HfZr2Al2N5 (space group No. 166), on the lattice of HfZr2V2N5; GGA-PBEsol; average nearest-neighbor distance: 2.133 Å; avg. NN distance at the Al site (6 neighbors): 2.098 Å
Fe2CoZn (space group No. 123), on the lattice of Fe2CoAl; GGA-PBE; average nearest-neighbor distance: 2.513 Å; avg. NN distance at the Zn site (12 neighbors): 2.566 Å
CsRbZrF6 (space group No. 164), +1.5% uniaxial strain along [1-100], other dimensions held; r²SCAN; average nearest-neighbor distance: 2.240 Å; d_min(Cs–first shell): 3.018 Å; d_max from Cs to its first coordination shell: 3.253 Å
Ge2SiN4 (space group No. 74), +1.8% shear strain between [001] and [100]; GGA-PBEsol; average nearest-neighbor distance: 1.900 Å; d_min(Ge–first shell): 1.870 Å; d_max from Ge to its first coordination shell: 1.991 Å
Pb2AsTaO6 (space group No. 38), on the lattice of Pb2SbTaO6; GGA-PBEsol; average nearest-neighbor distance: 1.948 Å; avg. NN distance at the As site (6 neighbors): 2.198 Å
Gd2SeP (space group No. 166), +1.5% biaxial strain in the (0001) plane, other dimensions held; GGA-PBEsol; average nearest-neighbor distance: 2.852 Å; d_min(Se–first shell): 2.950 Å; d_max from Se to its first coordination shell: 2.950 Å
Sn2GeTe6, sheet; GGA-PBE; average nearest-neighbor distance: 2.870 Å; thickness d from the bottommost to the topmost atom: 3.555 Å; cell parameter a: 6.962 Å; avg. NN distance at the Te site (3 neighbors): 2.924 Å
KTiPCl (space group No. 160), -4.5% uniaxial strain along [0001], other dimensions held; GGA-PBEsol; average nearest-neighbor distance: 2.631 Å; d_min(Cl–first shell): 2.695 Å; d_max from Cl to its first coordination shell: 2.695 Å
HfZrSe2Te2, 2D sheet, +3.6% biaxial strain in its plane; GGA-PBE; average nearest-neighbor distance: 2.779 Å; thickness d from the bottommost to the topmost atom: 3.235 Å; d_min(Se–first shell): 2.694 Å; d_max from Se to its first coordination shell: 2.725 Å
Ba2TiMnSb4 (space group No. 119), +0.75% shear strain between [110] and [001]; GGA-PBE (remark: doubtful); average nearest-neighbor distance: 3.052 Å; d_min(Sb–first shell): 2.757 Å; d_max from Sb to its first coordination shell: 3.149 Å
Ni2ZnPb (space group Fm-3m), on the lattice of Ni2ZnGe; GGA-PBEsol; average nearest-neighbor distance: 2.480 Å; avg. NN distance at the Pb site (8 neighbors): 2.480 Å
HfSiS (space group P4/nmm), +2% biaxial strain in the (001) plane, other dimensions held; GGA-PBEsol; average nearest-neighbor distance: 2.623 Å; d_min(Hf–first shell): 2.672 Å; d_max from Hf to its first coordination shell: 2.789 Å
Al13Os4 (space group No. 12), +1.2% shear strain between [001] and [010]; GGA-PBEsol; average nearest-neighbor distance: 2.543 Å; d_min(Al–first shell): 2.466 Å; d_max from Al to its first coordination shell: 3.311 Å
W2Se3O, 2D sheet; GGA-PBE; average nearest-neighbor distance: 2.305 Å; thickness d from the bottommost to the topmost atom: 3.557 Å; cell parameter a: 3.193 Å; b lattice parameter: 5.478 Å; avg. NN distance at the O site (3 neighbors): 2.094 Å
Cr3B4 (space group Immm), +4.5% biaxial strain in the (100) plane, other dimensions held; GGA-PBEsol; average nearest-neighbor distance: 1.976 Å; d_min(B–first shell): 1.792 Å; d_max from B to its first coordination shell: 1.814 Å
SnSiGe8C2 (space group No. 8), +1.6% biaxial strain in the (010) plane, other dimensions held; GGA-PBEsol; average nearest-neighbor distance: 2.228 Å; d_min(Si–first shell): 1.903 Å; d_max from Si to its first coordination shell: 1.903 Å
MnZn (space group No. 221), on the lattice of AgZn; GGA-PBEsol; average nearest-neighbor distance: 2.702 Å; avg. NN distance at the Mn site (8 neighbors): 2.702 Å
ScGa2AlO6 (space group No. 146), -2.25% biaxial strain in the (0001) plane, other dimensions held; GGA-PBEsol; average nearest-neighbor distance: 1.893 Å; d_min(Ga–first shell): 1.895 Å; d_max from Ga to its first coordination shell: 2.056 Å
NbZrSi2O8 (space group No. 119), +3.6% uniaxial strain along [001], other dimensions held; GGA-PBEsol; average nearest-neighbor distance: 1.730 Å; d_min(Zr–first shell): 2.143 Å; d_max from Zr to its first coordination shell: 2.297 Å
ordered AgBr0.5I0.5 (space group No. 12), +2.4% shear strain between [010] and [100]; GGA-PBE; average nearest-neighbor distance: 2.885 Å; d_min(I–first shell): 2.909 Å; d_max from I to its first coordination shell: 3.162 Å
NaScO2 (space group No. 12), on the lattice of NaVO2; GGA-PBEsol; average nearest-neighbor distance: 2.105 Å; avg. NN distance at the Sc site (6 neighbors): 2.049 Å
MnCoPdPt (space group Pmm2), on the lattice of MnCoPdNi; GGA-PBE; average nearest-neighbor distance: 2.598 Å; avg. NN distance at the Pt site (12 neighbors): 2.626 Å
GeTiO4 (space group No. 216), on the lattice of GeSiO4; GGA-PBEsol (remark: doubtful); average nearest-neighbor distance: 1.665 Å
LaZrBr2, 2D sheet, +1.2% biaxial strain in its plane; GGA-PBE; average nearest-neighbor distance: 2.939 Å; thickness d from the bottommost to the topmost atom: 6.623 Å; d_min(Br–first shell): 2.828 Å; d_max from Br to its first coordination shell: 3.051 Å